Computed values

According to DD-PBE0 + transition-state theory with r2SCAN prefactors, V_O + 1H defect complex in low-density a-InGaZnO<sub>4</sub>, ρ = 5.24 g cm⁻³ (avg. over sites) (remark: a learned potential made the glass; not checked against measurements) has a log10 of the lowest-barrier hop's rate per second (charge +1, from H on metal to a hydroxyl, at 100 °C) of -4.7, a log10 of the lowest-barrier hop's rate per second (charge +1, from H on metal to a hydroxyl, at 250 °C) of 0.4 and a log10 of the lowest-barrier hop's rate per second (charge +1, from H on metal to a hydroxyl, at 400 °C) of 3.3.